First-principles data

| Compound | System | Functional | Remark | Result |
|---|---|---|---|---|
| gaseous Ni(MeCp)2⁻ | doublet, anion of: bis(methylcyclopentadienyl)nickel | ωB97X-D3(BJ) | - | E$_{ZPE}$ 5.967 eV |
| gaseous GeEt3Cl⁺ | doublet, cation of: chlorotriethylgermane | ωB97X-D3(BJ) | - | E$_{ZPE}$ 5.361 eV |
| gaseous TaCl(OMe)⁻ | triplet, anion of: chloro(methoxo)tantalum | ωB97X-D3(BJ) | a ground state's spin is unsure | E$_{ZPE}$ 1.144 eV; lowest harmonic vibrational frequency 41 cm⁻¹; highest harmonic frequency ω$_{max}$ 3048 cm⁻¹ |
| gaseous CFCl2 | name: dichlorofluoromethyl radical | ωB97X-D3(BJ) | - | E$_{ZPE}$ 0.243 eV |
| gaseous [(CuI)2]⁻ | doublet, rearranged, anion of: copper monoiodide dimer | ωB97X-D3(BJ) | - | E$_{ZPE}$ 0.048 eV |
| gaseous Ga(SiCl3)Cl2 | name: dichloro(trichlorosilyl)gallium | ωB97X-D3(BJ) | - | E$_{ZPE}$ 0.249 eV; lowest harmonic vibrational frequency 11 cm⁻¹; highest harmonic frequency ω$_{max}$ 616 cm⁻¹ |
| gaseous TiH2 | name: titanium dihydride | ωB97X-D3(BJ) | - | E$_{ZPE}$ 0.230 eV |
| gaseous Co(MeCp)H⁺ | triplet, rearranged, cation of: hydrido(methylcyclopentadienyl)cobalt | ωB97X-D3(BJ) | - | E$_{ZPE}$ 3.361 eV |
| gaseous TaH3⁺ | doublet, cation of: tantalum trihydride | ωB97X-D3(BJ) | - | E$_{ZPE}$ 0.500 eV |
| gaseous TaMe4⁺ | singlet, cation of: tetramethyltantalum | ωB97X-D3(BJ) | - | E$_{ZPE}$ 3.761 eV |
| gaseous InHMe2⁺ | doublet, cation of: hydridodimethylindium | ωB97X-D3(BJ) | - | E$_{ZPE}$ 2.060 eV |
| gaseous MnCp2⁻ | singlet, anion of: bis(cyclopentadienyl)manganese | ωB97X-D3(BJ) | - | E$_{ZPE}$ 4.561 eV |
| gaseous SnCl2(OtBu)⁻ | singlet, anion of: (tert-butoxo)dichlorotin | ωB97X-D3(BJ) | - | E$_{ZPE}$ 3.470 eV |
| gaseous WF4(OH) | name: tetrafluoro(hydroxo)tungsten | ωB97X-D3(BJ) | - | E$_{ZPE}$ 0.633 eV; lowest harmonic vibrational frequency 135 cm⁻¹; highest harmonic frequency ω$_{max}$ 3759 cm⁻¹ |
| gaseous W(OMe)3⁻ | triplet, anion of: trimethoxotungsten | ωB97X-D3(BJ) | - | E$_{ZPE}$ 3.343 eV |
| gaseous RhO⁺ | triplet, cation of: rhodium monoxide | ωB97X-D3(BJ) | - | E$_{ZPE}$ 0.065 eV; harmonic frequency 1044 cm⁻¹ |
| gaseous Co(allyl)(CO)2⁻ | doublet, anion of: (allyl)dicarbonylcobalt | ωB97X-D3(BJ) | - | E$_{ZPE}$ 2.314 eV |
| gaseous MoCl4I | name: tetrachloroiodomolybdenum | ωB97X-D3(BJ) | - | E$_{ZPE}$ 0.170 eV; lowest harmonic vibrational frequency 29 cm⁻¹; highest harmonic frequency ω$_{max}$ 446 cm⁻¹ |
| gaseous SnMe3(dmp) | name: (3-dimethylaminopropyl)trimethyltin | ωB97X-D3(BJ) | - | E$_{ZPE}$ 7.565 eV |
| gaseous ReS2 | name: rhenium disulfide | ωB97X-D3(BJ) | - | E$_{ZPE}$ 0.079 eV |
| gaseous Ni(CO)2(PMe3)⁺ | doublet, cation of: dicarbonyl(trimethylphosphine)nickel | ωB97X-D3(BJ) | - | E$_{ZPE}$ 3.560 eV |
| gaseous Zr(OMe)4 | name: tetramethoxozirconium | ωB97X-D3(BJ) | - | E$_{ZPE}$ 4.516 eV |
| gaseous WBr6⁻ | doublet, anion of: tungsten hexabromide | ωB97X-D3(BJ) | - | E$_{ZPE}$ 0.131 eV; lowest harmonic vibrational frequency 44 cm⁻¹; highest harmonic frequency ω$_{max}$ 246 cm⁻¹ |
| gaseous Si(nPr)F2 | name: difluoro(propyl)silicon | ωB97X-D3(BJ) | - | E$_{ZPE}$ 2.729 eV |